Computed values

| Formula | Case | Functional | d(H–N) at the TS (bond formed) [Å] | d(Ti–N) at the TS (bond formed) [Å] | TS bond length of the N–H bond that is cleaved [Å] | TS bond length of the Ti–N bond that is cleaved [Å] | Lower bound on the imaginary frequency of the transition state [1/cm] |
|---|---|---|---|---|---|---|---|
| β-Si3N4(0001) surface with 6.0 NH2/nm² and 6.0 NH/nm² | reaction Hf-N-H* + Ti(NMe2)4 → Hf-N-Ti(NMe2)3* + HNMe2 (next cycle's ligand exchange; following N-H* + HfCl4 → N-HfCl3* + HCl and then N-HfCl3* + NH3 → N-HfCl2(NH2)* + HCl and then N-HfCl2(NH2)* + NH3 → N-HfCl(NH2)2* + HCl and then N-HfCl(NH2)2* + NH3 → N-Hf(NH2)3* + HCl; the grafted Hf is bonded to one N and two NH2 of the surface), surface supercell of 1.50 nm² | r²SCAN+rVV10 | 1.38 | 2.08 | 1.24 | 2.27 | 1100 |